First-principles data

compound & method & remark & result \\
\hline
a single Bi adatom on Ta(100) & RPBE & the same calculation in r2SCAN+rVV10 missed its lab check on barriers & E$_{d}$ (hopping, easiest direction) 1.483 eV \\
isolated V adatom on Au(111) & RPBE & the same calculation in r2SCAN+rVV10 missed its lab check on barriers & E$_{d}$ (hopping, easiest direction) 0.023 eV; exchange-mechanism migration barrier of the adatom at the surface 0.245 eV \\
a single Sn adatom on bare wurtzite ZnO(10-10) & r2SCAN+rVV10 & this method missed its lab check on barriers; the adatom is metastable, as it's lower once it enters or rearranges the surface; assumes that the spin changes freely along the path & E$_{d}$ (hopping, easiest direction) 0.244 eV; hopping barrier in the direction with the second-lowest diffusion barrier 1.371 eV \\
a single W adatom on Cu(111) with Bi in a quarter of its top layer & GGA-PBEsol & not checked against measurements; the adatom is metastable, as it's lower once it enters or rearranges the surface; functionals disagree on its spin; the added element's arrangement is assumed & E$_{d}$ (hopping, easiest direction) 0.743 eV; exchange-mechanism migration barrier of the adatom at the surface 0.823 eV \\
isolated gallium atom adsorbed on the graphene basal plane & r2SCAN+rVV10 & this method missed its lab check on barriers & E$_{d}$ (hopping, easiest direction) 0.102 eV \\
a single Ti adatom on Ir(111) under 3% of biaxial compression & r2SCAN+rVV10 & not checked against measurements & E$_{d}$ (hopping, easiest direction) 0.350 eV \\
a single Cu adatom on Mo(211) & RPBE & the same calculation in r2SCAN+rVV10 missed its lab check on barriers & E$_{d}$ (hopping, easiest direction) 0.266 eV; hopping barrier in the direction with the second-lowest diffusion barrier 0.838 eV; exchange-mechanism migration barrier of the adatom at the surface 1.542 eV \\